DFT results

r2SCAN+rVV10 run on a 6-atom Ag cluster on α-cristobalite SiO2(101) with 2.4 OSiMe3 and 2.4 OH per nm², lowest form found, unreacted with the surface (remark: this method missed its lab check; may include a change of the surface itself; an atom lies within the surface) finished: ΔE per atom relative to bulk metal = 1.35 eV, cohesive energy per atom of the adsorbed cluster, including its bonding to the surface, vs. free atoms (positive = bound) = 1.82 eV, energy required to break up into separate 4- and 2-atom clusters on the surface = 1.57 eV, energy required to break up into separate 3- and 3-atom clusters on the surface = 2.42 eV
r2SCAN+rVV10 run on 3-atom Fe cluster adsorbed on Si(111) whose top Si atoms each carry one CH3, lowest-energy geometry found, no chemical reaction with the support (remark: this method missed its lab check; an atom lies within the surface; the lowest form lies wholly beneath the top layer; the flat form isn't level) finished: ΔE per atom relative to bulk metal = 1.52 eV, cohesive energy per atom of the adsorbed cluster, including its bonding to the surface, vs. free atoms (positive = bound) = 3.36 eV
PBEsol run on supported Mg_4 cluster on bare InP(110), lowest-energy geometry found, no chemical reaction with the support (remark: the same calculation in r2SCAN+rVV10 missed its lab check; a much lower form may have been missed; rests on an intact structure that is metastable against reacting with the surface; the flat form isn't level) finished: ΔE per atom relative to bulk metal = 0.23 eV, cohesive energy per atom of the adsorbed cluster, including its bonding to the surface, vs. free atoms (positive = bound) = 1.49 eV, energy required to break up into separate 2- and 2-atom clusters on the surface = 0.14 eV
r2SCAN+rVV10 run on a 2-atom Pd cluster on hydroxylated monoclinic HfO2(-111), with 2.3 terminal OH and 2.3 bridging OH per nm², lowest form found, unreacted with the surface (remark: this method missed its lab check; this method wrongly makes the bulk metal magnetic) finished: ΔE per atom relative to bulk metal = 1.89 eV